At the PET-OMAD-S (machine-learned potential) level, orthorhombic Pd2Ta (space group Fmmm, no. 69) shows an elastic tensor component C11 of 233.3 GPa, an elastic tensor component C12 of 253.9 GPa, an elastic tensor component C13 of 143.6 GPa, an elastic tensor component C33 of 362.3 GPa and an elastic tensor component C44 of 84.60 GPa.
At the MACE-MPA-0 (machine-learned potential) level, cubic SnAgSb (space group F-43m, no. 216) shows an elastic tensor component C11 of 68.30 GPa, an elastic tensor component C12 of 44.43 GPa and an elastic tensor component C44 of 0.30 GPa.
At the DFT-r2SCAN level, T-NbYO4 (remark: doubtful: the cell is unstable against strain in DFT) shows an elastic tensor component C11 of 261.9 GPa, an elastic tensor component C12 of 129.7 GPa, an elastic tensor component C13 of 70.93 GPa, an elastic tensor component C33 of 219.1 GPa and an elastic tensor component C44 of 37.47 GPa.
According to MACE-MPA-0 (machine-learned potential), Nb5Mo (space group P4/mmm) has an elastic tensor component C11 of 310.0 GPa, an elastic tensor component C12 of 131.2 GPa, an elastic tensor component C13 of 124.2 GPa, an elastic tensor component C33 of 297.9 GPa and an elastic tensor component C44 of -2.75 GPa.
According to PET-MAD-S 1.6 (machine-learned potential), 2H-NiSrO3 (remark: doubtful: the cell is unstable against strain in DFT) has an elastic tensor component C11 of 181.6 GPa, an elastic tensor component C12 of 65.95 GPa, an elastic tensor component C13 of 26.97 GPa, an elastic tensor component C33 of 319.1 GPa and an elastic tensor component C44 of -13.48 GPa.
According to PET-MAD-S 1.6 (machine-learned potential), LaScGa2 (space group P4/mmm) has an elastic tensor component C11 of 52.26 GPa, an elastic tensor component C12 of 69.09 GPa, an elastic tensor component C13 of 51.40 GPa, an elastic tensor component C33 of 101.1 GPa and an elastic tensor component C44 of 34.95 GPa.
According to SevenNet-0 (machine-learned potential), Fe2CoSi (space group I4/mmm) has an elastic tensor component C11 of 341.8 GPa, an elastic tensor component C12 of 69.61 GPa, an elastic tensor component C13 of 207.5 GPa, an elastic tensor component C33 of 239.4 GPa, an elastic tensor component C44 of 126.0 GPa and a ΔE_mix vs. Fm-3m Fe3Si and Fm-3m Co3Si of 49.20 meV/atom.
According to MACE-MPA-0 (machine-learned potential), tetragonal BiGaSn5In (space group P4/mmm, no. 123) (remark: doubtful: it relaxed to a cell whose proportions differ from the given one's by over 8%) has an elastic tensor component C11 of 44.93 GPa, an elastic tensor component C12 of 46.30 GPa, an elastic tensor component C13 of 43.33 GPa, an elastic tensor component C33 of 47.00 GPa, an elastic tensor component C44 of 11.49 GPa and a maximum zone-centre phonon frequency ω_max of the modelled cell of 99.19 cm^-1.
According to PET-OMat-S (machine-learned potential), rhombohedral AuCu3Ir4Ba8 (space group R3m, no. 160) has an elastic tensor component C11 of 52.19 GPa, an elastic tensor component C12 of 24.37 GPa, an elastic tensor component C13 of 0.11 GPa, an elastic tensor component C33 of 0.12 GPa, an elastic tensor component C44 of -0.10 GPa and a maximum zone-centre phonon frequency ω_max of the modelled cell of 180.9 cm^-1.
At the DFT-r2SCAN level, rhombohedral NbTa4TiGe3 (space group R3, no. 146) (remark: doubtful: the cell is unstable against strain in DFT) shows an elastic tensor component C11 of 170.0 GPa, an elastic tensor component C12 of 141.5 GPa, an elastic tensor component C13 of 142.3 GPa, an elastic tensor component C33 of 260.5 GPa and an elastic tensor component C44 of 68.63 GPa.
At the SevenNet-l3i5 (machine-learned potential) level, NaLiTeF6 (space group P312) (remark: doubtful: the cell is unstable against strain in DFT) shows an elastic tensor component C11 of 46.78 GPa, an elastic tensor component C12 of 38.93 GPa, an elastic tensor component C13 of 17.76 GPa, an elastic tensor component C33 of 37.75 GPa and an elastic tensor component C44 of -12.07 GPa.
According to EAM (force field), TiAuAl (space group F-43m) has an elastic tensor component C11 of 79.38 GPa, an elastic tensor component C12 of 86.86 GPa and an elastic tensor component C44 of -12.34 GPa.